DFT results

H-terminated Si(110) (initially one H per surface Si) with 2.4 H atoms per nm² replaced by F, recoil ejection of SiF from the surface, kick along the outward normal to the group SiF as a whole, which has 3 Si-Si bonds to the surface and whose Si lies 1.31 Å below the highest atom, 1.25 nm² cell at 0 K, one trajectory after a recoil of 10.07 eV by r²SCAN molecular dynamics => restoring force on SiF at 92.09 fs 1.04 eV/Å, restoring force on SiF at 119.09 fs 0.30 eV/Å